Computed values

zinc-blende InP (space group F-43m), Ta on In's site, charge +2, atom: P with 1 Ta at 2.40 Å and 3 In at 2.65 Å, 2.4 Å from the defect; DFT-r2SCAN; ground-state q_Bader(P): -0.95 e; shift in the QTAIM atomic charge of P from its value in the defect-free crystal: -0.13 e